Computed values

Pt4Cu3Al3 (space group P3m1, #156) by PET-OMat-S (machine-learned potential) → formation energy -0.53 eV atom⁻¹
wurtzite magnesium telluride (space group P63mc, #186), Ir substitutional on Mg, 2.78% Ir by r2SCAN → net spin magnetization integrated over the cell 3 μB, largest single-site spin moment (m_max) 1.626 μB
Cr2Fe (space group Fmmm, #69), (001)-oriented surface, 11.9 Å film by PBEsol → density of states within about 0.2 eV of the Fermi energy 1.094 states/eV per atom, spin polarization near EF 12.88 %, largest single-site spin moment (m_max) 1.898 μB
rocksalt indium arsenide, Si substitutional on In, 12.5% Si by r2SCAN (remark: doubtful: the k-mesh, or the interpolation on it, may be too coarse) → density of states within about 0.4 eV of the Fermi energy 0.421 states/eV per atom
La3Al2Sn2 (space group Immm), (010) surface, 11.4 Å film by HSE06 (remark: doubtful: it includes the strain energy of another functional's geometry) → surface energy 1.17 J/m2
VMo2CrN4 (space group P3m1, #156) by PBEsol → a 2.772 Å, c 10.80 Å
Cd5ZnS4Te2 (space group P3m1), neutral S vacancy (site 3 of 4), 36-atom cell, from the pure elements by r²SCAN+SOC (remark: doubtful: it includes the strain energy of another functional's geometry) → formation energy 3.50 eV
BaScCuTe3 (space group P21/m, #11), (110)-oriented surface, 7.6 Å film by HISS+SOC → theoretical Eg 1.91 eV